Computed values

Si3Ge2C in Pm was studied in PET-OMat-S (machine-learned potential), where its excess enthalpy over a mechanical mixture of Pm SiGe and Pm SiC equals 136.9 meV atom⁻¹.